Calculated properties

1. Ga2AlAsTe3(010) surface in Cm, no. 8, 6.1 Å thick: MS0 (remark: doubtful: it includes the strain energy of another functional's geometry) γ_surf 0.4 J/m2